Simulation summary

compound & case & method & remark & QTAIM charge of Ne [e] & maximum atomic displacement of the glass [Å] & glass-network distortion energy ΔE_dist [eV] \\
\hline
borophosphosilicate glass (BPSG) with 3 B and 2 P atoms per 14 Si atoms (Si28B6P4O75 cell) & one Ne atom, at one cell's lowest site, centred 2.83 Å from the nearest atom of the undisturbed glass, closest contact Ne to O 2.86 Å, at rest & r²SCAN+rVV10 & the glass is a bond-switching model & -0.02 & 0.03 & 0.00 \\